Computed values

Formula, Space group, Case, Theory, Remark, Result
Ca2Hf3ZrIr4, C222, -, hybrid DFT (HSE06), -, computed band gap 0.00 eV
SnHgS2, P-1, "(100) surface, 3.7 Å film", HISS, -, computed band gap 0.00 eV
Zr-Au-Sn compound Zr6AuSn2, P31m, "neutral Au_Zr (13-fold site), 27-atom cell, from the pure elements", SCAN+rVV10, doubtful: it includes the strain energy of another functional's geometry, defect formation energy 1.40 eV
TlF3, Pnma, "(010) surface, 10.6 Å film", hybrid DFT (HSE06), -, CBM depth below vacuum 7.47 eV
tungsten molybdenum sulfide (WMoS4), -, "neutral S_Mo in a sheet, 24-atom cell", DFT-PBEsol, -, ionisation energy 5.30 eV
cesium gold bromide (Cs2AuBr7), I4/mmm, "(1 0 0) slab, 4.0 Å film", hybrid DFT (HSE06), -, surface energy 0.07 J/m^2
W-Ir-Co compound W2Ir3Co3, Amm2, "Ag_Ir (site 1 of 2), 1 in 12", DFT (r2SCAN), -, lattice parameter a 4.302 Å; length of lattice vector b 5.397 Å; c-axis lattice parameter 9.171 Å; average distance from the dopant site to its 12 nearest neighbors 2.696 Å; ΔV/V (per-atom volumes) 0.667 %
CsK4CuO2Se, P4/mmm, "Zn_Cu, 1 in 4", r²SCAN+D4, "doubtful: the moment doesn't fit the electron count, so bands are partly filled on this k-mesh", total magnetic moment per cell 0.750 Bohr magnetons; largest atomic spin magnetic moment 0.034 Bohr magnetons
niobium vanadium sulfide (NbVS5), P21/m, "Ta_V, 1 in 4", r²SCAN+D3(BJ), -, "near-Fermi-level density of states (DOS, window half-width ≈ 0.4 eV) 0.184 states/eV per atom; near-EF spin polarization 43.31 %; total magnetic moment per cell 5.869 Bohr magnetons; largest atomic spin magnetic moment 1.693 Bohr magnetons"
K2NiCl4, I4/mmm, "(001) surface, 15.0 Å film", hybrid DFT (HSE06), -, surface energy 0.10 J/m^2
Y-Ir-Rh compound Y2IrRh, Fm-3m, "Ni_Ir, 1 in 8", DFT (LDA), -, "near-Fermi-level density of states (DOS, window half-width ≈ 0.4 eV) 0.444 states/eV per atom"
manganese aluminum (MnAl), Pm-3m, "Ni_Al, 1 in 16", DFT-PBEsol, -, lattice parameter a 2.909 Å; average distance from the dopant site to its 8 nearest neighbors 2.499 Å; ΔV/V (per-atom volumes) -0.425 %
BVO (BiVO4), Pnna, -, DFT-PBEsol, -, computed largest eigenvalue gap in the neighborhood of the Fermi level 2.145 eV; computed energy separation between the highest filled and lowest empty states 2.145 eV
Sc-Ni-Cu compound Sc2NiCu6, C2/m, "(0 0 1) slab, 11.2 Å film", DFT (r2SCAN), -, surface energy 1.42 J/m^2
perovskite SrIrO3, Pnma, "(1 0 0) slab, 5.6 Å film", DFT (r2SCAN), -, "near-Fermi-level density of states (DOS, window half-width ≈ 0.2 eV) 0.595 states/eV per atom"
hafnium tin sulfide (HfSnS4), -, sheet, hybrid DFT (HSE06), -, ionisation energy 7.42 eV
tantalum vanadium chromium carbide (TaVCrC2), R3m, "(11-20) slab, 4.5 Å film", DFT (r2SCAN), -, "near-Fermi-level density of states (DOS, window half-width ≈ 0.2 eV) 0.585 states/eV per atom"
Zr-Ni-Zn-Al compound Zr2Ni4ZnAl, P-3m1, "(11-20) slab, 10.1 Å film", hybrid DFT (HSE06), doubtful: it includes the strain energy of another functional's geometry, surface energy 2.00 J/m^2
Th2N2Se, P-3m1, -, mBEEF, -, computed largest eigenvalue gap in the neighborhood of the Fermi level 1.858 eV; computed energy separation between the highest filled and lowest empty states 1.858 eV
Sc8BiSbTe6, Immm, -, GAM, doubtful: it includes the strain energy of another functional's geometry, mixing enthalpy with respect to Cmmm Sc4SbTe3 and Cmmm Sc4BiTe3 0.133 meV atom⁻¹
Ta-Nb-Mn compound Ta3NbMn2, P4/mmm, "(1 1 0) slab, 8.7 Å film", DFT (r2SCAN), -, "near-Fermi-level density of states (DOS, window half-width ≈ 0.2 eV) 0.977 states/eV per atom"
titanium ruthenium oxide (TiRuO3), R-3, "neutral V_Ru, 40-atom cell", DFT-PBEsol, -, computed largest eigenvalue gap in the neighborhood of the Fermi level 0.262 eV; computed energy separation between the highest filled and lowest empty states 0.000 eV
Pt-Ni compound PtNi8, I4/mmm, -, MEAM (force field), -, K0 195 GPa
FeB-type titanium monoboride, -, "F_B, 1 in 16", DFT (r2SCAN), -, lattice parameter a 6.069 Å; length of lattice vector b 3.063 Å; c-axis lattice parameter 4.604 Å; average distance from the dopant site to its 2 nearest neighbors 2.065 Å; ΔV/V (per-atom volumes) 1.003 %
W-Pd compound WPd3, I4/mmm, "Li_Pd (site 2 of 2), 16.7% Li", DFT (r2SCAN), -, "near-Fermi-level density of states (DOS, window half-width ≈ 0.4 eV) 0.690 states/eV per atom"
strontium gold aluminum germanide (Sr2Au4Al3Ge), P-4m2, "As_Ge, 1 in 4", r²SCAN+SOC, -, "near-Fermi-level density of states (DOS, window half-width ≈ 0.4 eV) 0.401 states/eV per atom"
Nb-V-Mo compound Nb4V2Mo3, P-3m1, "(11-20) slab, 9.0 Å film", vdW-DF-cx, -, vacuum work function 4.18 eV
GaGe3C3N, Pm, -, HSE06+BSE, -, RI at 589 nm (incl. excitons) 2.828
MgCd4O5, I4/mmm, "(110) surface, 4.6 Å film", HISS, -, computed Eg^dir 2.870 eV
Bi5Sb7, Cm, "(010) surface, 13.2 Å film", PBEsol+D3(BJ), doubtful: the gap is so narrow that the bands may be crossed or inverted, computed band gap 0.03 eV
β-MgMoO4, C2/m, "Pd substituting for Mg (site 1 of 2), 1 in 4", DFT (r2SCAN), -, total magnetic moment per cell 2 Bohr magnetons; largest atomic spin magnetic moment 1.344 Bohr magnetons
palladium silver thallium chloride (PdAgTl2Cl6), Fm-3m, "Sn_Tl, 1 in 8", hybrid DFT (HSE06), -, "near-Fermi-level density of states (DOS, window half-width ≈ 0.4 eV) 0.236 states/eV per atom"